First-principles data

HSE06 run on ZnMnGeO4 (Pnma, No. 62) finished: calculated energy band gap = 2.81 eV
an optimally tuned hybrid with spin-orbit coupling run on calcium gallium oxide (CaGa4O7) (C2/c, No. 15) finished: calculated energy band gap = 5.79 eV
HSE06 run on SbSe2 (C2/m, No. 12) finished: calculated energy band gap = 1.29 eV
r²SCAN+rVV10 run on CuAlGeSe4 (I-4, No. 82) finished: calculated energy band gap = 1.33 eV; vs measured: CuAlGeSe4 (tetragonal): band gap = 2.34 eV
HSE06 run on calcium titanium tin oxide (CaTi2SnO6) (Pmc21, No. 26) finished: calculated energy band gap = 2.61 eV
DD-r²SCANH with spin-orbit coupling run on Cd2Si2As3P (C2) finished: calculated energy band gap = 1.78 eV
HSE06 run on BaSrCaMoO6 (F-43m) finished: calculated energy band gap = 3.45 eV
r2SCAN run on titanium iron germanide (TiFe6Ge6) (P6/mmm, No. 191) finished: calculated energy band gap = 0.00 eV